Cu2NiAl (space group Fm-3m) was studied in PBEsol, where its mean density of states in a window of roughly ±0.2 eV centred on E_F equals 0.410 states/eV per atom, its mean Fermi speed equals 7.933 10⁵ m/s, its elastic stiffness constant C11 equals 166.5 GPa, its elastic stiffness constant C12 equals 169.7 GPa and its elastic stiffness constant C44 equals 129.0 GPa.